Simulation summary

## rubidium potassium neptunium oxide (RbK2NpO5) [#71]
r2SCAN results
V_zz(Rb): 7.54 ×10²¹ V/m²
(V_xx − V_yy)/V_zz at the Rb site: 0.17
Rb NQCC (absolute value): 24.3 MHz
highest nuclear quadrupole resonance frequency of rubidium: 12.2 MHz
V_zz(K): -2.52 ×10²¹ V/m²
(V_xx − V_yy)/V_zz at the K site: 0.43

## hafnium cobalt iridium arsenide (Hf2CoIrAs2) [#6]
r2SCAN results
minimum Co–As interatomic distance: 2.47 Å
minimum Hf–Co interatomic distance: 2.49 Å
minimum Ir–As interatomic distance: 2.59 Å

## intermetallic SrCa2Zn2In2 [#166]
r2SCAN results
V_zz(Sr): -1.37 ×10²¹ V/m²
(V_xx − V_yy)/V_zz at the Sr site: 0.00
Sr NQCC (absolute value): 10.1 MHz
highest nuclear quadrupole resonance frequency of strontium: 1.68 MHz
V_zz(Ca): 1.13 ×10²¹ V/m²
(V_xx − V_yy)/V_zz at the Ca site: 0.00

## cubic ruthenium tetroxide
r²SCAN+rVV10 results
ratio of bulk modulus to shear modulus: 1.41
v_l: 2.95 km/s
sound velocity v_T (shear mode): 1.78 km/s
average sound velocity: 1.97 km/s
Debye temperature (Θ_D): 241 K
theoretical minimum κ_L: 0.61 W/m·K

## lanthanum copper magnesium selenide (LaCuMgSe3) [#11]
r2SCAN results
electron effective mass along a direction 3° from [100]: 0.35 m_0
electron mass parallel to the b-axis: 0.50 m_0
electron effective mass along a direction 3° from the reciprocal axis c*: 1.3 m_0

## KSmHP3O10 [P-1]
r2SCAN results
minimum H–O interatomic distance: 1.01 Å
minimum P–O interatomic distance: 1.49 Å
minimum Sm–O interatomic distance: 2.35 Å
minimum K–O interatomic distance: 2.70 Å

## intermetallic Sr2Ir3InSn4 [#115]
r2SCAN results
plasma energy ħω_p: 4.15 eV
rms electron group velocity at E_F: 5.05 ×10⁵ m/s
resistivity–mean free path product (ρλ): 15.1 ×10⁻¹⁶ Ω m²
lowest free-carrier plasma energy: 2.64 eV
largest principal value of ω_p: 4.73 eV
resistivity × MFP along the best axis: 11.8 ×10⁻¹⁶ Ω m²

## C13H9AuCl3N [#2]
r²SCAN+rVV10 results
energy separation ΔE to the next valence band: 0.00 eV